DFT results

ordered PtTe1.5S0.5 [P-3m1, trigonal] was studied in r2SCAN+D3(BJ) (remark: doubtful: the cell and its end members may not have kept one structure), where its alloy formation enthalpy from the P-3m1 parent compounds PtS2 and PtTe2 equals 55.79 meV/atom.